Simulation summary

TaLuO$_4$ [#119] by SCAN (remark: doubtful) -> average electron effective mass 0.51 m0
GaCd$_2$AgTe$_4$ [#121] by DFT (r2SCAN) -> average electron effective mass 0.09 m0
HfSr$_6$O$_8$ [#225] by r2SCAN+rVV10 -> average electron effective mass 0.50 m0
Hf$_2$PbSrO$_6$ [#44] by optB86b-vdW -> average electron effective mass 0.49 m0
Li4AgNI2 [Immm] by DFT-PBEsol -> average electron effective mass 0.27 m0
BaB$_2$SiTe$_6$ [#1] by optB86b-vdW (remark: doubtful) -> average electron effective mass 0.53 m0
SnHgCu$_2$TeSe$_3$ [#8] by hybrid DFT (HSE06) -> average electron effective mass 0.05 m0
AlGaBaS$_4$ [#125] by BLYP -> average electron effective mass 0.43 m0
Al$_2$GaP$_2$Sb [#44] by TASK -> average electron effective mass 0.25 m0
ZnCuAgSiS$_4$ [#82] by DFT (r2SCAN) -> average electron effective mass 0.23 m0
SbInO$_3$ [#33] by DFT (r2SCAN) -> average electron effective mass 1.34 m0
GaHg$_2$CuS$_4$ [#121] by DFT (r2SCAN) (remark: doubtful: the gap is so narrow that the bands may be inverted) -> average electron effective mass 0.05 m0
CdPb$_4$Te$_5$ [#87] by hybrid DFT (HSE06) -> average electron effective mass 0.17 m0
AlZnNO [#29] by DFT (r2SCAN) -> average electron effective mass 0.30 m0
SrLi$_4$Sb$_2$ [#166] by r2SCAN+rVV10 -> average electron effective mass 0.37 m0
SnMg$_4$S$_3$Se$_2$ [#44] by HISS -> average electron effective mass 0.34 m0
In$_2$GaB$_2$N$_5$ [#8] by DFT-PBEsol -> average electron effective mass 0.22 m0
HfMgF$_6$ [#225] by DFT (LDA) -> average electron effective mass 0.61 m0
Ba$_4$SbSe$_2$Br [#139] by HISS (remark: doubtful) -> average electron effective mass 0.37 m0
RhSrO$_6$I [#149] by DFT-PBEsol -> average electron effective mass 1.13 m0
Mg$_2$AgBO$_4$ [#121] by HSE12 -> average electron effective mass 0.38 m0
ZnCdMg$_2$O$_4$ [#8] by PBEsol+U -> average electron effective mass 0.25 m0
SiCN$_2$ [#31] by DFT-PBEsol -> average electron effective mass 0.63 m0
InAlBAs3 [Cm] by DFT (r2SCAN) (remark: doubtful) -> average electron effective mass 0.28 m0
CuSrH$_3$ [#36] by mBEEF -> average electron effective mass 0.58 m0
CdGaSbTe [R3m] by mBJ -> average electron effective mass 0.06 m0
Hf$_2$SrRa$_2$O$_7$ [#139] by rev-vdW-DF2 -> average electron effective mass 0.64 m0
B$_4$P$_2$AsSb [#38] by DFT (r2SCAN) -> average electron effective mass 0.30 m0
MgZn4S4Se [R3m] by DFT (r2SCAN) -> average electron effective mass 0.20 m0
Cu$_3$Rb$_2$KAs$_2$ [#166] by N12 (remark: doubtful) -> average electron effective mass 0.46 m0
TlNa$_2$PS$_4$ [#121] by DFT-PBEsol (remark: doubtful) -> average electron effective mass 1.19 m0
In2ScKI5Cl [P1, No. 1] by DFT (LDA) (remark: doubtful) -> average electron effective mass 1.78 m0